| Formula | Symmetry | System | Functional | Remark | Result |
|---|---|---|---|---|---|
| tetragonal CdSnS<sub>2</sub> (cadmium tin sulfide) | P4/mmm | cell parameters taken from CdPbS<sub>2</sub> | r2SCAN meta-GGA | without LO-TO splitting | maximum zone-center phonon frequency (no LO-TO splitting) 164 cm^-1 |
| trigonal Li<sub>2</sub>H<sub>6</sub>PtO<sub>6</sub> | P-3 | (0001) in-plane biaxial strain of -1.5% | r2SCAN+D3(BJ) | - | mean atomic volume 7.1 Å^3/atom |
| orthorhombic Mo<sub>2</sub>TiSi<sub>3</sub> (molybdenum titanium silicide) | Amm2 | - | r2SCAN meta-GGA | without LO-TO splitting | maximum zone-center phonon frequency (no LO-TO splitting) 399 cm^-1 |
| rhombohedral Sn<sub>2</sub>Ge<sub>3</sub>SeTe<sub>4</sub> | R3m | - | revPBE0+SOC | - | calculated direct gap E<sub>g</sub>,dir 1.021 eV |
| monoclinic As<sub>4</sub>Se<sub>4</sub>Br<sub>3</sub>Cl | Cm | - | r2SCAN+D3(BJ) | - | m<sub>h</sub>* (harmonic average over directions) 0.814 mₑ |
| CdZnSe2 | Cm | - | HSE06 hybrid DFT | - | length of lattice vector a 13.86 Å; b-axis lattice constant 4.169 Å; unit-cell edge length c 7.283 Å; theoretical density 5.379 g/cm3; mean nearest-neighbor separation 2.517 Å; β (conventional cell) 99.74 degrees |
| trigonal KAu<sub>3</sub>S<sub>2</sub> (potassium gold sulfide) | P-3m1 | - | SevenNet-0 (machine-learned potential) | - | heat of formation -0.45 eV/atom |
| FeTaTe3 | P21/m | - | HSE12 | - | calculated E<sub>gap</sub> 0.00 eV |
| orthorhombic NaLi<sub>7</sub>O<sub>4</sub> (sodium lithium oxide) | Imm2 | - | HISS | - | calculated E<sub>gap</sub> 5.52 eV |
| trigonal NaMgCuF<sub>6</sub> (sodium magnesium copper fluoride) | P312 | - | SCAN | - | heat of formation -2.76 eV/atom |
| monoclinic HfTaPt<sub>10</sub> intermetallic | C2/m | - | HSE06 hybrid DFT | - | D(E) averaged from about 0.4 eV below to about 0.4 eV above E<sub>F</sub> 0.557 states/eV per atom |
| tetragonal Ag<sub>2</sub>MnGeS<sub>4</sub> | I-4 | - | PET-OMat-S (machine-learned potential) | - | heat of formation -0.36 eV/atom |
| hexagonal CuScSn intermetallic | P6<sub>3</sub>mc | - | DFT (PBEsol) | - | lowest Γ-point phonon frequency excluding acoustic modes (imaginary reported as negative) 99.43 cm^-1 |
| rhombohedral InAl<sub>3</sub>As<sub>2</sub>Sb<sub>2</sub> | R3m | +3% biaxial strain parallel to (0001), zero out-of-plane strain | r2SCAN meta-GGA | - | calculated direct gap E<sub>g</sub>,dir 0.621 eV |
| trigonal NbReS<sub>3</sub>Se | P3m1 | - | HSE06+D3(BJ) | - | lowest Γ-point phonon frequency excluding acoustic modes (imaginary reported as negative) -84.19 cm^-1 |
| WNiSi2 | Cm | - | optB88-vdW | doubtful: it includes the strain energy of another functional's geometry | heat of formation -0.05 eV/atom |